DFT results

Formula & Theory & Remark & Result \\
\hline
tetragonal SnO (001)/rhombohedral La4Ti3O12 (10-14) heterostructure & r2SCAN+rVV10 with HSE06 band edges & - & VBO (SnO relative to La4Ti3O12) 3.51 eV; CBO (SnO relative to La4Ti3O12) -0.75 eV \\
orthorhombic RuAs2 (001)/monoclinic V2O5 (001) heterostructure & r2SCAN+rVV10 with HSE06 band edges & - & VBO (RuAs2 relative to V2O5) 1.97 eV; CBO (RuAs2 relative to V2O5) 0.13 eV \\
orthorhombic MoO3 (100)/hexagonal SrCuAs (10-10) heterostructure & r2SCAN+rVV10 with HSE06 band edges & - & VBO (MoO3 relative to SrCuAs) -2.82 eV; CBO (MoO3 relative to SrCuAs) -0.14 eV \\
cubic RbCaF3 (110)/rhombohedral BaTiO3 (11-20) heterostructure & r2SCAN+rVV10 with HSE06 band edges & - & VBO (RbCaF3 relative to BaTiO3) -3.03 eV; CBO (RbCaF3 relative to BaTiO3) 2.02 eV \\
P3121 Te(10-10) on R3m InGaZnO4(11-20) & r2SCAN+rVV10 with HSE06 band edges & - & VBO (Te relative to InGaZnO4) 2.15 eV; CBO (Te relative to InGaZnO4) -0.42 eV \\
tetragonal Ga2AsP (100) [zincblende (110)]/tetragonal CuInSe2 (110) heterostructure & r2SCAN+rVV10 with HSE06 band edges & not checked against measurements & VBO (Ga2AsP relative to CuInSe2) 0.05 eV; CBO (Ga2AsP relative to CuInSe2) 1.06 eV \\
trigonal SrMg2N2 (0001)/spinel ZnRh2O4 (111) heterostructure & r2SCAN+rVV10 with HSE06 band edges & - & VBO (SrMg2N2 relative to ZnRh2O4) 1.61 eV; CBO (SrMg2N2 relative to ZnRh2O4) 1.62 eV \\
hexagonal MoTe2 (0001)/hexagonal InN (0001)A heterostructure & r2SCAN+rVV10 with HSE06 band edges & - & VBO (MoTe2 relative to InN) 0.94 eV; CBO (MoTe2 relative to InN) 1.47 eV \\
monoclinic As2Te3 (001)/orthorhombic Ca2Si (001) heterostructure & r2SCAN+rVV10 with HSE06 band edges & - & VBO (As2Te3 relative to Ca2Si) -0.25 eV; CBO (As2Te3 relative to Ca2Si) -0.26 eV \\
monoclinic YNbO4 (010)/monoclinic Ta2O5 (111) heterostructure & r2SCAN+rVV10 with HSE06 band edges & - & VBO (YNbO4 relative to Ta2O5) -0.19 eV; CBO (YNbO4 relative to Ta2O5) 0.31 eV \\
P4/nbm BaAl2Te4(100) on P-4m2 InGaSb2(100) [zincblende (110)] & r2SCAN+rVV10 with HSE06 band edges & - & VBO (BaAl2Te4 relative to InGaSb2) -1.71 eV; CBO (BaAl2Te4 relative to InGaSb2) 0.19 eV \\
tetragonal Ba2OTe (001)/orthorhombic AlInN2 (100) [wurtzite (11-20)] heterostructure & r2SCAN+rVV10 with HSE06 band edges & - & VBO (Ba2OTe relative to AlInN2) 0.26 eV; CBO (Ba2OTe relative to AlInN2) 0.16 eV \\
tetragonal AlInP2 (100) [zincblende (110)]/tetragonal Ga2AsP (112) [zincblende (110)] heterostructure, lattice match 4 & r2SCAN+rVV10 with dielectric-dependent hybrid r2SCAN band edges & not checked against measurements & VBO (AlInP2 relative to Ga2AsP) -0.47 eV; CBO (AlInP2 relative to Ga2AsP) 0.06 eV \\
hexagonal MgTe (11-20)/monoclinic As2Te3 (001) heterostructure & r2SCAN+rVV10 with HSE06 band edges & - & VBO (MgTe relative to As2Te3) -0.99 eV; CBO (MgTe relative to As2Te3) 1.46 eV \\
orthorhombic YF3 (010)/cubic InAs (110) heterostructure & r2SCAN+rVV10 with HSE06 band edges & - & VBO (YF3 relative to InAs) -5.89 eV; CBO (YF3 relative to InAs) 4.13 eV \\
cubic Mg2Ge (111)/hexagonal Si3N4 (0001) heterostructure & r2SCAN+rVV10 with HSE06 band edges & - & VBO (Mg2Ge relative to Si3N4) 1.82 eV; CBO (Mg2Ge relative to Si3N4) -3.55 eV \\